GW (G0W0@r2SCAN) gives orthorhombic In<sub>3</sub>P<sub>2</sub>Sb (No. 36) a computed bandgap energy of 0.65 eV.
r²SCAN predicts that Cd substituting for In in Pt7In (Fm-3m) (1 in 8) (remark: doubtful) has a ΔE<sub>sub</sub> of 0.50 eV.